Simulation summary

1. Ta3NbV6Si6 (#38): PET-MAD-S 1.6 (machine-learned potential) bulk modulus 190 GPa
2. Ga2AlAsS3 (#8): DFT (PBEsol) bulk modulus 41 GPa
3. Ti2Ni2Zn3 (#166): DFT (PBEsol) bulk modulus 135 GPa
4. TiCu2 (#191): PET-OMat-S (machine-learned potential) bulk modulus 136 GPa
5. Al4Se3SCl4 (#156): rev-vdW-DF2 bulk modulus 25 GPa
6. NaCl-type CoC: DFT (PBEsol) bulk modulus 342 GPa
7. K2Li2SnTe4 (Fmm2): DFT (PBEsol) bulk modulus 18 GPa
8. Co4Ni5Pt (Amm2): DFT (PBEsol) (remark: doubtful: it relaxed to a cell whose proportions differ from the given one's by over 8%) bulk modulus 238 GPa
9. RuInO4 (#13): DFT (PBEsol) (remark: not the ground state; doubtful) bulk modulus 173 GPa
10. Ge5Sb3 (#221): DFT (PBEsol) bulk modulus 71 GPa
11. In5N3P2 (#160): DFT (PBEsol) bulk modulus 94 GPa
12. Bi5SbSe2Te7 (#8): PET-OMat-S+D3(BJ) (machine-learned potential) bulk modulus 40 GPa
13. InAl4GaTe3Se3 (#8): PET-OMAD-S+D3(BJ) (machine-learned potential) bulk modulus 29 GPa
14. Sc3Au2Cu (P4/mmm): DFT (PBEsol) bulk modulus 110 GPa
15. Sc5HfZn6 (#65): PET-OMat-S (machine-learned potential) bulk modulus 80 GPa
16. Mg2CdHgTeSe3 (#1): PET-OMAD-S (machine-learned potential) bulk modulus 44 GPa
17. Ca4GeS5 (#79): PET-OMat-S (machine-learned potential) bulk modulus 54 GPa
18. CaRuGa2 (#166): DFT (PBEsol) bulk modulus 76 GPa
19. CsSrBi (#129): DFT (PBEsol) bulk modulus 15 GPa
20. Ti2CO (#141): MACE-MPA-0 (machine-learned potential) bulk modulus 219 GPa
21. Mn4ZnN3 (P63/mmc): DFT (PBEsol) bulk modulus 225 GPa
22. RuCuZn2 (R-3m): SevenNet-l3i5 (machine-learned potential) bulk modulus 150 GPa
23. HfZr5In6 (#71): MACE-MPA-0 (machine-learned potential) bulk modulus 103 GPa
24. Be2MgZn5S8 (#38): MACE-MPA-0 (machine-learned potential) bulk modulus 74 GPa